DFT results

- Ta4AsP3 (C2): PBE mean As–neighbor distance (6 nearest neighbors) 2.585 Å, mean P–neighbor distance (6 nearest neighbors) 2.555 Å